1. clean Co(0001), Cl atom (bonded to 3 Co of the surface; one of 4 alike) of reacted SnCl4 (split into Sn (on Co) and 4 × Cl (on Co)), surface coverage 1.19 nm⁻²: r²SCAN+rVV10 (remark: other products may be lower) shortest bond length Cl-Co (to the surface) 2.33 Å, longest bond length Cl-Co (to the surface) 2.35 Å, height above the adsorbate-free surface's top heavy atom 1.9 Å